Simulation summary

| formula | theory | remark | enthalpic barrier at 298 K from infinitely separated reactants along the triplet reaction path [kJ mol⁻¹] |
|---|---|---|---|
| the gas-phase oxidative addition MoCl4 + H2O → MoH(OH)Cl4 | CCSD(T)//ωB97X-D3(BJ) | the same calculation in ωB97M-V missed its lab check on activation energies; its basis overbinds saddles with such heavy atoms, so the barrier is probably too low | 286.4 |